DFT results

Ho6HfTa5N12 (P-62m, No. 189)
functional: r²SCAN
calculated density: 12.88 g/cc
signed distance to the hull of all other phases (positive above): 28 meV per atom
electronic density of states at the Fermi level N(EF): 0.11 per eV per atom